DFT results

We ran Stillinger-Weber (force field) on Zn₆S₂SeTe₃ (P3m1, #156) and found that its elastic constant C44 is 27.62 GPa, its Poisson's ratio (Hill average) is 0.326, its longitudinal speed of sound in a polycrystal is 5.134 km/s, its transverse speed of sound in a polycrystal is 2.607 km/s and its elastic Debye temperature is 298.6 K.
When unstrained HgSe (F-43m) is measured, the band gap is 0.0 eV (zero-gap material). When mercuric selenide (P3₂21, #154) (uniaxial strain ∥ [11̄00]: +2.4%, transverse dimensions constant) is calculated with DD-r2SCANH, the theoretical band gap is 2.26 eV.
We ran optB88-vdW on MnFePtPd (Imm2) (on the lattice of MnFePtNi) and found that its density of states within about 0.4 eV of the Fermi level is 1.185 states/eV per atom and its largest spin moment on one atom is 2.618 μB.
When FeNi2Au (R-3m) (-1.5% biaxial strain in the (0001) plane) is calculated with PBEsol+DMFT, the largest lasting moment of a d shell in the paramagnet is 2.476 μB and the largest instantaneous moment of a d shell is 2.725 μB.
When Ni₂CoSi (F4̄3m, #216) is calculated with hybrid DFT (HSE06), the formation energy is -0.11 eV/atom.
When CS₁₄ (R3̄m, #166) (+1.5% isotropic strain within the (0001) plane) is calculated with HSE06+D3, the theoretical band gap is 3.62 eV.
In experiments on Ne (solid, Fm-3m) at ambient pressure, the band gap is 21.5 eV (4.2 K, exciton absorption series limit). When Ne (P63/mmc) (at 8 GPa) is calculated with LMBJ, the theoretical smallest direct gap is 25.91 eV.
We ran DFT (r2SCAN) on RbMgAs (P4/nmm, #129) (at the lattice parameters of RbMgSb) and found that its elastic constant C11 is 38.33 GPa, its elastic constant C12 is -0.28 GPa, its elastic constant C13 is 0.55 GPa, its elastic constant C33 is -3.03 GPa and its elastic constant C44 is 9.52 GPa.
When CrFeH (Pmma, #51) (+0.75% isotropic strain within the (100) plane) is calculated with optB88-vdW, the theoretical band gap is 0.00 eV.
We ran r2SCAN+rVV10 on TiMo₃Se₂Te₆ (P3m1, #156) (-0.5% isotropic strain within the (0001) plane) and found that its density of states within about 0.4 eV of the Fermi level is 0.245 states/eV per atom, its energy relative to the unstrained cell is 0.739 meV/atom and its mean in-plane stress, positive in tension is -0.801 GPa.
When Ti₂TaSn (P4₂/mmc, #131) (-2% isotropic strain within the (001) plane) is calculated with DFT (r2SCAN), the density of states within about 0.2 eV of the Fermi level is 1.526 states/eV per atom, the energy relative to the unstrained cell is 13.19 meV/atom and the mean in-plane stress, positive in tension is -6.039 GPa.
When Bi₂Si₃O₉ (P6₃/m, #176) (pressurized to 2 GPa) is calculated with DFT (r2SCAN), the theoretical smallest direct gap is 4.181 eV.
We ran HSE03 on Ti₂Cd (P6₃/mmc, #194) and found that its elastic constant C13 is 39.03 GPa, its elastic constant C33 is 225.3 GPa, its elastic constant C44 is 35.79 GPa, its largest spin moment on one atom is 1.356 μB, its Poisson's ratio (Hill average) is 0.302 and its longitudinal speed of sound in a polycrystal is 5.129 km/s.
When Ca2PtRhSi2 (P21/m) (-0.75% biaxial strain in the (001) plane) is calculated with r2SCAN-L, the density of states within about 0.4 eV of the Fermi level is 0.567 states/eV per atom.
We ran HSE06+D3 on LuHI2 (P63/mmc) (remark: doubtful: the cell may not be fully relaxed) and found that its volume is 26.1 Å³/atom.
When Rb3KCu2As2 (Pm) is calculated with PET-MAD-S 1.6+D3(BJ) (machine-learned potential), the lowest optical phonon at the zone centre (negative if imaginary) is 55.43 cm⁻¹.
We ran SevenNet-l3i5+D3(BJ) (machine-learned potential) on C₅H₈BrIN₂OSe (P1̄, #2) and found that its lowest optical phonon at the zone centre (negative if imaginary) is 33.33 cm⁻¹.
We ran DFT (PBEsol) on Ag2ZnSiS2Te2 (C2) and found that its energy relative to the Fmm2 order is -5.045 meV/atom.
When Cd₅BeS₃Se₃ (P3m1, #156) is calculated with DFT (r2SCAN), the hole mass (harmonic mean over directions) is 0.419 m_e.
We ran MGGAC on Pd₂CuGa (P4/mmm, #123) (-1.6% isotropic strain within the (001) plane) and found that its density of states within about 0.2 eV of the Fermi level is 0.185 states/eV per atom.
We ran DSH on InGaAl₄Se₆ (Cm, #8) (strained +3.38% in shear between [010] and [001]) and found that its theoretical smallest direct gap is 2.906 eV.
When Al4ZrGeS10 (Amm2) (+1% biaxial strain in the (100) plane) is calculated with GLLB-SC (remark: doubtful), the electron effective mass is 0.62 m_e.
When Ti₃HfO (Pm3̄m, #221) is calculated with DFT (r2SCAN), the Poisson's ratio (Hill average) is 0.272, the longitudinal speed of sound in a polycrystal is 5.884 km/s, the transverse speed of sound in a polycrystal is 3.294 km/s and the elastic Debye temperature is 442.1 K.
We ran hybrid DFT (HSE06) on Na₂MnS₂ (Ibam, #72) (remark: not the ground state) and found that its volume is 22.5 Å³/atom.